DFT results

When cubic ordered Mg$_{0.25}$Cd$_{0.75}$S (space group #215) is calculated with TM, the excess enthalpy over a mechanical mixture of F-43m CdS and F-43m MgS is -0.951 meV per atom.